{"compound": "(0001) surface of β-Si3N4 bearing 6.0 Si-H bonds and 6.0 NH groups per square nanometer", "system": "(dimethylamino)trimethylsilane adsorbed, 1.50 nm² supercell", "method": "optB88-vdW//r2SCAN+rVV10", "remark": "not checked against measurements", "molecular adsorption energy (negative if bound) [eV]": -0.72}
{"compound": "bare TiN(100)", "system": "MoCl5 adsorbed on a full inhibitor layer of methanethiol (bound by MeSH → CH3S* + ½ H2; 6.2 per nm²), less one molecule per cell,, 1.78 nm² cell", "method": "r2SCAN+rVV10", "remark": "not checked against measurements; it binds more strongly between the inhibitors; its electronic state is in doubt; the adsorbed precursor is ionized, so this holds only at about one per cell", "molecular adsorption energy (negative if bound) [eV]": -1.52}
{"compound": "clean Ru(0001) surface", "system": "tricarbonyl(2,3-dimethylbutadiene)ruthenium adsorbed on a full inhibitor layer of acetic acid (bound by AcOH → C2H3O2* + ½ H2; 7.6 per nm²), less one molecule per cell,, 1.57 nm² supercell", "method": "optB88-vdW//r2SCAN+rVV10", "remark": "not checked against measurements", "molecular adsorption energy (negative if bound) [eV]": -0.64}
{"compound": "clean W(110) surface", "system": "tetrakis(dimethylamido)hafnium adsorbed on a full inhibitor layer of isopropanol (bound by iPrOH → C3H7O* + ½ H2; 4.0 per nm²), less one molecule per cell,, 1.48 nm² supercell", "method": "r2SCAN+rVV10", "remark": "not checked against measurements", "molecular adsorption energy (negative if bound) [eV]": -0.72}